DFT results

Cs4SSe [R-3m], Cl substituting for S, 1 in 4 by r2SCAN+rVV10 (remark: doubtful) => energy of substitution -0.09 eV
LaCoPdSb₂(110) surface [P4/nmm], 6.8 Å thin film by r2SCAN meta-GGA => mean density of states in a window of roughly ±0.2 eV centred on E_F 0.744 states/eV per atom